Simulation summary

bare TiN(100), reaction MoF6 → MoF5* + F* at a full inhibitor layer of 3-hexyne (bound by hexyne → C6H9* + ½ H2; 2.8 per nm²), less one molecule per cell,, 1.78 nm² cell; r2SCAN+rVV10 (remark: not checked against measurements; its electronic state is in doubt); energy change of reaction from isolated reactants to adsorbed products: -6.81 eV
dissociation of adsorbed BH2Cl into adsorbed BHCl and H on Mo(110); r2SCAN+rVV10//rev-vdW-DF2 (remark: not checked against measurements); reaction energy with each species adsorbed separately: -0.08 eV
reaction Ru(dmbd)(CO)2* → Ru(dmbd)(CO)* + CO* on Ru(0001), dmbd: 2,3-dimethylbutadiene; r2SCAN+rVV10//rev-vdW-DF2 (remark: this method puts whole depositions too far uphill); reaction energy with each species adsorbed separately: -0.13 eV
amorphous SiO2 with 4.1 OH per 100 Å² of surface, reaction [C8H11O2Si]* + Ru(tmm)(CO)3 → [C8H11O2Si]Ru(tmm)(CO)2* + CO (Ru(tmm)(CO)3 = tricarbonyl(trimethylenemethane)ruthenium) at a full inhibitor layer of trimethoxy(phenyl)silane (bound by SiPh(OMe)3 + H* → SiC8H11O2* + CH4O; 2.1 per nm²), less one molecule per cell,, lateral cell area: 1.45 nm²; ωB97M-V//r2SCAN+rVV10 (remark: not checked against measurements; one patch of a glass that a learned potential made; the reference layer relaxed to a lower form; the separated products may be too high; the slab has a lower form); overall reaction energy, separated reactants to separated products: 0.96 eV
amorphous TiO2 with 4.1 OH per nm², reaction O-[C5H13O2Si]* + Hf(NMe2)4 → O-Hf(NMe2)3* + [C5H13O2Si]NMe2 (Hf(NMe2)4 = tetrakis(dimethylamido)hafnium) at a full inhibitor layer of trimethoxy(propyl)silane (bound by Si(nPr)(OMe)3 + H* → SiC5H13O2* + CH4O; 2.0 per nm²), 1.46 nm² cell; HSE06-D3(BJ)//r2SCAN+rVV10 (remark: not checked against measurements; one patch of a glass that a learned potential made; the separated products may be too high); overall reaction energy, separated reactants to separated products: -0.40 eV
W(110) with 0.9 I/nm² on the terrace, etch step *WI2 + *I → WI3(g) (the W is an adatom, and takes I from the terrace), lateral cell area of 1.13 nm²; rev-vdW-DF2//r2SCAN+rVV10 (remark: not checked against measurements; other bonds change too; the open-shell product is less sure); energy change of reaction through to fully separated products: 7.55 eV; product desorption energy: 7.25 eV
the reaction H2* → 2 H* on Ir(111) precovered with 3.1 acac per nm², 1.61 nm² cell, acac: acetylacetonate; rev-vdW-DF2 (remark: not checked against measurements; an adsorbed state may be short-lived; only a state on top of the layer, and a chemisorbed one may have been missed; it may split as it lands; the layer rearranges into a lower form than its reference; the layer has a lower arrangement that the search missed; the search may have missed a lower arrangement of the layer); reaction energy with each species adsorbed separately: -0.63 eV
the reaction Si3H8* → SiH3SiHSiH3* + H* on Si-terminated tetragonal WSi2(112); rev-vdW-DF2 (remark: not checked against measurements); reaction energy with each species adsorbed separately: -1.32 eV
B2(a) → 2 B(a), CoSi(100), Co/Si termination; optB88-vdW//rev-vdW-DF2 (remark: not checked against measurements; the surface itself rearranges); reaction energy with each species adsorbed separately: 1.82 eV
Cu(111) (clean surface), reaction Ru(tmm)(CO)3 → Ru(tmm)(CO)2* + CO* (Ru(tmm)(CO)3 = tricarbonyl(trimethylenemethane)ruthenium) at a full inhibitor layer of ethanol (bound by EtOH → C2H5O* + ½ H2; 4.7 per nm²), lateral cell area: 1.48 nm²; rev-vdW-DF2//r2SCAN+rVV10 (remark: not checked against measurements; the inhibitors move aside, over an unknown barrier); energy change of reaction from isolated reactants to adsorbed products: 0.76 eV
SiH2Cl* → SiHCl* + H* on the Si-terminated TaSi2(10-12) surface; rev-vdW-DF2 (remark: not checked against measurements); reaction energy with each species adsorbed separately: -0.26 eV
amorphous Si3N4 surface with 4.3 NH2 nm⁻² and 4.3 NH nm⁻², reaction N-H* + Hf(NMe2)4 → N-Hf(NMe2)3* + HNMe2 (Hf(NMe2)4 = tetrakis(dimethylamido)hafnium) at a full inhibitor layer of HCOOH (bound by HCOOH + NH2* → CHO2* + NH3; 4.3 per nm²), lateral cell area: 1.16 nm²; r2SCAN+rVV10 (remark: not checked against measurements; its edge-sharing tetrahedra may be unusually reactive; one patch of a glass that a learned potential made; the separated products may be too high; the slab has a lower form); overall reaction energy, separated reactants to separated products: -0.87 eV
elementary step Mo(HI)(NH)* → Mo(NH)* + HI* on the Mo/N termination of β-Mo2N(001); RPBE//rev-vdW-DF2 (remark: this method puts whole depositions too far uphill; the program warned about an electronic state); reaction energy with each species adsorbed separately: 0.28 eV
breakdown of CCO already adsorbed on rhodium (211) into CO* and adsorbed C; rev-vdW-DF2 (remark: not checked against measurements); reaction energy with each species adsorbed separately: -0.96 eV